{"compound": "TaMo3S6Se2", "space_group": "P3m1", "system": "(0001)-plane biaxial strain: -1.5%", "method": "GFN1-xTB (tight binding)", "remark": "doubtful: it relaxed to a cell whose proportions differ from the given one's by over 8%", "volume [Å³ per atom]": 17.6}
{"compound": "TiWTa4C6", "space_group": "P3m1", "method": "PBE", "volume [Å³ per atom]": 10.9}